rev-vdW-DF2 gives the reaction HCOOH* → CHOH* + O* on Ru(10-15) precovered with 2.2 tmm per nm² (1.35 nm² cell, tmm: trimethylenemethane) (remark: this method missed its lab check on clean surfaces' barriers; the layer has a lower arrangement that the search missed; counts from the reactant's rearranged layer; the search may have missed a lower arrangement of the layer; any barrier to entering the layer is left out) a transition-state energy referenced to the vapor-phase reactant of -0.49 eV.
RPBE//rev-vdW-DF2 gives the dissociation of adsorbed SiH$_2$F$_2$ into adsorbed SiH$_2$F and F on Pt(111) (remark: it probably has a faster way to split; only an estimate, as no saddle converged; a reactant or product has no intact minimum) a transition-state energy referenced to the vapor-phase reactant of 1.27 eV.
RPBE//rev-vdW-DF2 gives the reaction Si3H8* → SiH3SiH2SiH2* + H* on Ni-terminated δ-Ni2Si(100) (axes b < a < c) precovered with 2.9 PF3 per nm² (1.05 nm² cell) (remark: the layer rearranges into a higher form than its reference, and a lower one may exist) a transition-state energy referenced to the vapor-phase reactant of -1.15 eV and a change in transition-state energy from the clean surface, with both energies relative to the gas of 1.04 eV.
r2SCAN+rVV10//rev-vdW-DF2 predicts that CH$_3$OH* dissociation to CH$_2$OH* and H* on Ir(111) with 1.9 preadsorbed methylcyclopentadienyl groups per nm² (1.61 nm² surface supercell) (remark: the same calculation in rev-vdW-DF2 missed its lab check on clean surfaces' barriers; any barrier to entering the layer is left out) has a transition-state energy referenced to the vapor-phase reactant of 0.07 eV.
RPBE//rev-vdW-DF2 predicts that CH$_3$OH* → CH$_2$OH* + H* on ethylbenzene-precovered Mo(321) (1.2 molecules/nm²) (1.67 nm² cell, PhEt: ethylbenzene) (remark: any barrier to entering the layer is left out) has a transition-state energy referenced to the vapor-phase reactant of 0.63 eV.
optB88-vdW//rev-vdW-DF2 predicts that the reaction chd* → cyclo[CH2CHCHCHCHCH]* + H* on Rh(111) precovered with 1.9 (EtCp) per nm² (1.57 nm² cell, chd: 1,3-cyclohexadiene) (remark: the same calculation in rev-vdW-DF2 missed its lab check on clean surfaces' barriers; any barrier to entering the layer is left out) has a transition-state energy referenced to the vapor-phase reactant of -1.57 eV.
rev-vdW-DF2 predicts that the reaction H2* → 2 H* on Al-terminated Al3Ta(110) precovered with 10.0 C per nm² (1.4 nm² cell) (remark: this method missed its lab check on clean surfaces' barriers; the surface itself rearranges; counts from the reactant's rearranged layer; may include a further rebuilding of the surface; a lower path may have been missed) has a transition-state energy referenced to the vapor-phase reactant of 0.33 eV.
RPBE//rev-vdW-DF2 predicts that the reaction WOF4* → WOF3* + F* on Si-terminated tetragonal WSi2(112) precovered with 6.4 Cl per nm² (1.24 nm² cell) (remark: the layer has a lower arrangement that the search missed; the surface itself rearranges; may include a further rebuilding of the surface) has a transition-state energy referenced to the vapor-phase reactant of 1.23 eV.
RPBE//rev-vdW-DF2 gives Cl transfer to the surface (SiHCl$_3$* → SiHCl$_2$* + Cl*) on the Si-terminated NbSi$_2$(10$\bar{1}$2) slab with a preadsorbed F layer of 11.7 atoms nm⁻² (1.53 nm² surface supercell) (remark: the layer has a lower arrangement that the search missed; the barrier may be too high, as the path starts above the reactants' lowest state; the surface itself rearranges; counts from the reactant's rearranged layer; the top may be too high, as its layer is in a higher form than the reactant's; may include a further rebuilding of the surface) a transition-state energy referenced to the vapor-phase reactant of 2.25 eV.
rev-vdW-DF2 predicts that the reaction CoCp2* → Co(Cp)* + (Cp)* on Co/Si-terminated CoSi(100) precovered with 10.2 H per nm² (1.56 nm² cell) (remark: this method missed its lab check on clean surfaces' barriers; a lower path may have been missed; DFT didn't follow the whole path) has a transition-state energy referenced to the vapor-phase reactant of 0.22 eV.
rev-vdW-DF2 gives the reaction RhCl(CO)2* → RhCl(CO)* + CO* on Si-terminated MnP-type RhSi(011) (axes b < a < c) precovered with 12.6 H per nm² (1.58 nm² surface supercell) (remark: this method missed its lab check on clean surfaces' barriers; the barrier may be too high, as the path starts above the reactants' lowest state; the saddle has no imaginary mode on a rigid slab; the layer rearranges into a higher form than its reference, and a lower one may exist) a transition-state energy referenced to the vapor-phase reactant of -1.05 eV and a change in transition-state energy from the clean surface, with both energies relative to the gas of 1.96 eV.